{"formula": "amorphous mixed oxide of indium, gallium and zinc in the atomic proportions 1:2:1", "case": "In atom (neighbours O at 2.05, 2.10, 2.13, 2.16, 2.28 and 2.51 Å; nearest metal Ga at 2.81 Å; 4.12 Å from the defect) at interstitial H (charge 0; as unbonded H; nearest metals Zn at 2.3 Å, Ga at 2.5 Å, Zn at 2.7 Å, Ga at 2.7 Å and In at 2.7 Å)", "xc": "HSE06 on r2SCAN geometries", "remark": "a learned potential made the glass; this method's Ga and In couplings were 30 to 70% too small in two measured radicals; the isotropic part lacks core polarization; this form is never the stable one in HSE06", "isotropic ¹¹⁵In hyperfine coupling [MHz]": 122, "principal ¹¹⁵In hyperfine value (smallest in size) [MHz]": 114, "principal ¹¹⁵In hyperfine value (middle in size) [MHz]": 114, "principal ¹¹⁵In hyperfine value (largest in size) [MHz]": 139}
{"formula": "Ir", "sg": "Fm-3m", "case": "substitutional Mg solute on the Ir site at a coherent (111) twin boundary", "xc": "RPBE on r2SCAN geometries", "remark": "not checked against measurements", "segregation energy (on the site nearest the fault plane, negative if bound) [eV]": -0.161}
{"formula": "CO loss from cyclo[C(CCO)CCHCHCH]* on Rh(211) to give cyclo[C(C)CCHCHCH]* and CO*", "xc": "harmonic transition-state theory on optB88-vdW//rev-vdW-DF2", "remark": "the same calculation in rev-vdW-DF2 missed its lab check on barriers", "log10 of the forward rate constant in s⁻¹ (200 °C)": 9.0, "log10 of the forward rate constant in s⁻¹ (300 °C)": 9.7, "log10 of the forward rate constant in s⁻¹ (400 °C)": 10.2, "log10 of the backward rate constant in s⁻¹ (300 °C, per site at unit coverages)": 3.0}
{"formula": "BP", "sg": "F-43m", "case": "Frank partial bounding an intrinsic stacking fault, Burgers vector 1/3⟨111⟩, line along ⟨110⟩, fault plane (111), core structure: 5/7 ring, with every atom fourfold, dipole array with cores 13 Å apart", "xc": "dielectric-dependent r2SCAN hybrid on r2SCAN geometries", "remark": "not checked against measurements; the cell has little or no gap, so it may not be converged; an electronic state is unsure", "line energy (core, elastic and stacking fault parts, mean of the B and P cores) [eV/Å]": 2.351}
{"formula": "isolated neutral I–Ir atom pair", "case": "lowest electronic state found, relative to the separate atoms", "xc": "scalar-relativistic Hartree-Fock", "remark": "not checked against measurements; lacks spin-orbit coupling, which matters here", "interaction energy (2 Å apart) [eV]": 2.908, "interaction energy (2.2 Å apart) [eV]": 0.013}
{"formula": "a single Ag adatom on Ti(0001)", "xc": "DFT-PBEsol", "remark": "the same calculation in r2SCAN+rVV10 missed its lab check on metal adatoms; the program warned about an electronic state", "adsorption energy from the free atom (negative if bound) [eV]": -3.282}
{"formula": "decomposition of adsorbed CNC(CH2)NC to adsorbed CH2CNC and adsorbed CN on Ru(0001) with 9.8 preadsorbed O atoms per nm²", "case": "1.02 nm² cell", "xc": "optB88-vdW//rev-vdW-DF2", "remark": "the same calculation in rev-vdW-DF2 missed its lab check on clean surfaces' barriers; the top lies below the separated reactants or products", "activation barrier from the adsorbed reactant [eV]": 1.18, "reverse activation barrier from the separately adsorbed products [eV]": -0.14, "energy of the transition state less that on the clean surface, both relative to the gas [eV]": 1.53}
{"formula": "amorphous mixed oxide of indium, gallium and zinc in the atomic proportions 2:3:1", "case": "O atom (neighbours Ga at 1.84 Å (which has 4 O), Ga at 1.85 Å (4 O), In at 2.16 Å (4 O); 2.43 Å from the defect) at an O vacancy (charge +1; the missing O was bonded to 2 In and 1 Ga; nearest metals In at 2.3 Å, In at 2.4 Å, Ga at 2.9 Å, In at 3.0 Å and Zn at 3.4 Å)", "xc": "DFT-r2SCAN", "remark": "not checked against measurements; a learned potential made the glass; it may ionize in a larger cell; this form is never the stable one in HSE06", "isotropic ¹⁷O hyperfine coupling [MHz]": -115, "principal ¹⁷O hyperfine value (smallest in size) [MHz]": -108, "principal ¹⁷O hyperfine value (middle in size) [MHz]": -108, "principal ¹⁷O hyperfine value (largest in size) [MHz]": -128}
{"formula": "pristine W(110)", "case": "reaction CF3C2H4SH → C3H4F3S* + H* (by C-H scission), 1.13 nm² cell, gas at 10 Pa", "xc": "transition-state theory on r2SCAN+rVV10", "remark": "this method missed its lab check on sticking probabilities; with estimated vibrations", "log10 of the net rate per site in s⁻¹, ignoring competing reactions (150 °C)": 4.3, "log10 of the net rate per site in s⁻¹, ignoring competing reactions (250 °C)": 4.3, "log10 of the net rate per site in s⁻¹, ignoring competing reactions (350 °C)": 4.3, "log10 of the net rate per site in s⁻¹, ignoring competing reactions (450 °C)": 4.2}
{"formula": "Ge_Cu defect 3.5 Å beneath the Al-terminated (001) surface of θ-CuAl2", "xc": "r2SCAN+rVV10 on rescaled rev-vdW-DF2 geometries", "remark": "the same calculation in rev-vdW-DF2 missed its lab check on pure metals", "substitution energy (Ge taken from solid Ge, Cu returned to solid Cu) [eV]": 1.44}
{"formula": "O vacancy near the amorphous SiO2/amorphous InGaZnO4 interface", "case": "2.2 Å into the amorphous InGaZnO4 from interface 1, at a site bonded to 1 Ga + 1 In + 1 Zn", "xc": "DFT-HSE06", "remark": "one site in one model; a lower structure may be missing; this method missed its lab check", "effective correlation energy U (charge +1) [eV]": -1.40}
{"formula": "alpha-quartz SiO2", "case": "P_O center, charge 0, spin 1/2, about C1 symmetry, nucleus: Si with 3 O at 1.61 to 1.62 Å and 1 P at 2.17 Å, 2.17 Å from the atom with the most spin, mean of 2 alike", "xc": "DD-PBE0 on HSE06 geometries", "net spin on the atom (in its Voronoi cell) [electrons]": 0.020}
{"formula": "ZnO", "sg": "P63mc", "case": "interstitial Na at the I2 stacking fault on (0001), charge +1", "xc": "HSE06 on r2SCAN geometries", "remark": "not checked against measurements", "segregation energy (on the lowest site in the fault, negative if bound, from the side of the polar fault on which the guest's energy is lower) [eV]": 0.750, "segregation energy (on the lowest site near the fault, negative if bound, from the side of the polar fault on which the guest's energy is lower) [eV]": -0.007}
{"formula": "Si0.5Ge0.5(100), with OH on each dimer's Si and H on its Ge, on alternate sides of the row", "case": "butanethiol adsorbed, 1.22 nm² cell", "xc": "r2SCAN+rVV10", "remark": "not checked against measurements; one random arrangement of the alloy", "molecular adsorption energy (negative if bound) [eV]": -0.68}
{"formula": "isolated neutral Fe–Rh atom pair", "case": "lowest electronic state found, spin-unrestricted", "xc": "scalar-relativistic r2SCAN", "net number of unpaired spins (0.6 Å apart)": 1, "net number of unpaired spins (0.7 Å apart)": 3, "net number of unpaired spins (0.8 Å apart)": 3, "net number of unpaired spins (0.9 Å apart)": 3, "net number of unpaired spins (1 Å apart)": 1, "net number of unpaired spins (1.1 Å apart)": 1}
{"formula": "Si-I", "case": "As_Si–Cl_i center, charge 0", "xc": "DFT-r2SCAN", "remark": "such values missed their lab check; one k-point can split like atoms by about 0.3 eV; the frozen core may make Si's shifts 10 to 20% too large", "initial-state Si 2p binding-energy shift from the perfect crystal (mean over 2 atoms 2.4 Å from the defect's centre) [eV]": 0.18, "initial-state Si 2p binding-energy shift from the perfect crystal (one atom 2.6 Å from the defect's centre) [eV]": 0.15, "initial-state Si 2p binding-energy shift from the perfect crystal (one atom 3.3 Å from the defect's centre) [eV]": 0.35, "initial-state Si 2p binding-energy shift from the perfect crystal (one atom 3.7 Å from the defect's centre) [eV]": 0.11, "initial-state Si 2p binding-energy shift from the perfect crystal (mean over 2 atoms 3.9 Å from the defect's centre) [eV]": -0.12, "initial-state Si 2p binding-energy shift from the perfect crystal (one atom 4.0 Å from the defect's centre) [eV]": -0.07}